First-principles data

* Sc2SbSe (Pnma), molybdenum-on-antimony substitution, 1-in-8 replacement: HSE near-Fermi-level density of states (DOS, window half-width ≈ 0.4 eV) 0.350 states/eV per atom
* La4ZrSc3Bi2Sb2 (C2): PET-OMat-S (machine-learned potential) volume per atom 29.4 Å³/atom
* Ag3Cu2 (P4mm): HSE computed energy band gap 0.00 eV
* ScTe(11-20) slab (P63/mmc), 10.2 Å thick film: HISS (remark: doubtful: it includes the strain energy of another functional's geometry) γ_surf 0.68 J/m2
* Hf5Si4 (P41212): r²SCAN near-Fermi-level density of states (DOS, window half-width ≈ 0.4 eV) 0.475 states/eV per atom
* Hf2TiNbSi8 (Pm), tantalum-on-hafnium substitution (site 1 of 2), 1-in-4 replacement: rev-vdW-DF2 near-Fermi-level density of states (DOS, window half-width ≈ 0.4 eV) 0.384 states/eV per atom
* Ga3Al2B3P8 (P222), neutral antisite boron on the aluminum sublattice, 32-atom supercell, referenced to the pure elements: DFT-LDA (remark: doubtful: it includes the strain energy of another functional's geometry) defect formation energy 1.15 eV
* Y2SSe2(010) slab (Immm), 11.2 Å thick film: GGA-PBEsol γ_surf 0.46 J/m2
* CaMg2Ir(010) slab (Cmcm), 10.2 Å thick film: r²SCAN (remark: doubtful) near-Fermi-level density of states (DOS, window half-width ≈ 0.2 eV) 0.483 states/eV per atom
* BaFeO6I(11-20) slab (P312), 7.9 Å thick film: r2SCAN+rVV10 (remark: not the ground state) γ_surf 1.00 J/m2
* ZrNb2WN4 (P3m1): HSE (remark: doubtful: it includes the strain energy of another functional's geometry) ΔE_f -1.03 eV/atom
* CaSn4Se6 (Cmm2), (100) surface, 8.7 Å film: PBEsol+D3 work function φ 4.81 eV
* YAu5 (F-43m), neutral gold vacancy (6-fold site), 24-atom supercell, Y-rich conditions: TM (remark: doubtful: it includes the strain energy of another functional's geometry) defect formation energy 0.27 eV
* Ti7C2N5 (R-3m), oxygen-on-nitrogen substitution (site 2 of 3), dopant: O, 6.67%: HSE near-Fermi-level density of states (DOS, window half-width ≈ 0.4 eV) 0.242 states/eV per atom
* Zr2Ni2GeSb (Fdd2), tantalum-on-zirconium substitution, 1-in-8 replacement: optB88-vdW (remark: doubtful: it includes the strain energy of another functional's geometry) substitution energy 2.11 eV
* GeS2 (I-42d), iridium-on-germanium substitution, 1-in-10 replacement: r²SCAN net spin magnetic moment per cell 1 Bohr magnetons, largest local magnetic moment (spin contribution) 0.410 Bohr magnetons
* TiPt4S3Se7 (P3m1), phosphorus-on-sulfur substitution (site 1 of 3), 1-in-9 replacement: rVV10 near-Fermi-level density of states (DOS, window half-width ≈ 0.4 eV) 0.312 states/eV per atom
* CrMnSe4 (P2/m), isolated sheet, 1L: HISS net magnetic moment μ 0.89 μ_B/atom
* LaPdAuGe2, (100) thin film, slab thickness of about 9 Å, indexed in the ordered cell, Au atoms nearest the surface replaced with Cd: DFT-LDA (remark: doubtful) near-Fermi-level density of states (DOS, window half-width ≈ 0.2 eV) 0.516 states/eV per atom
* Tl6AsPO8 (P3): MACE-MPA-0 (machine-learned potential) K_0 8 GPa
* KGeF3(100) slab (P21/m), 13.5 Å thick film: HSE γ_surf 0.14 J/m2
* Co2CuSi2 (P4/mbm), tin-on-silicon substitution, 1-in-12 replacement: DFT-LDA near-Fermi-level density of states (DOS, window half-width ≈ 0.4 eV) 0.362 states/eV per atom
* Ca3Ru4Ge4 (I-43m), neutral antisite germanium on the calcium sublattice, 44-atom supercell: GGA-PBEsol near-Fermi-level density of states (DOS, window half-width ≈ 0.4 eV) 0.541 states/eV per atom
* Cd3ZnSTe3 (R3m), (11-20) surface, 8.8 Å film: HSE12 computed energy band gap 2.54 eV